First-principles data

compound; symmetry; functional; result
Heusler Zn2AuAg; -; r2SCAN; "lowest principal value of ρe-ph at 300 K from the r2SCAN functional 6.55 μΩ·cm; r2SCAN electrical resistivity anisotropy ratio (max/min) 1.00; ρph(77 K) from Ziman's formula with r2SCAN 1.44 μΩ·cm; phonon-limited temperature coefficient of resistivity α (r2SCAN, 300 K) 0.342 % per K; Drude relaxation time at 300 K (r2SCAN) 8.6 fs; r2SCAN plasma frequency 9.30 eV"
PtCu5Zn3; Imm2; r2SCAN; "lowest principal value of ρe-ph at 300 K from the r2SCAN functional 5.92 μΩ·cm; r2SCAN electrical resistivity anisotropy ratio (max/min) 1.33; ρph(77 K) from Ziman's formula with r2SCAN 1.24 μΩ·cm; phonon-limited temperature coefficient of resistivity α (r2SCAN, 300 K) 0.352 % per K; Drude transport lifetime τtr at T = 300 K 12.7 fs; r2SCAN plasma frequency 7.56 eV"
Hf3Mg2N5; R-3m, no. 166; r2SCAN; "lowest principal value of ρe-ph at 300 K from the r2SCAN functional 70.56 μΩ·cm; r2SCAN electrical resistivity anisotropy ratio (max/min) 50.02; ρph(77 K) from Ziman's formula with r2SCAN 16.61 μΩ·cm; phonon-limited temperature coefficient of resistivity α (300 K) 0.390 % per K; Drude relaxation time at 300 K (r2SCAN) 4.0 fs; r2SCAN plasma frequency 3.43 eV"
CuDySi; P63/mmc, no. 194; r2SCAN; "lowest principal value of ρe-ph at 300 K from the r2SCAN functional 34.97 μΩ·cm; r2SCAN electrical resistivity anisotropy ratio (max/min) 3.23; ρph(77 K) from Ziman's formula with r2SCAN 6.76 μΩ·cm; phonon-limited temperature coefficient of resistivity α (r2SCAN, 300 K) 0.370 % per K; Drude relaxation time at 300 K (r2SCAN) 12.5 fs; r2SCAN plasma frequency 2.93 eV"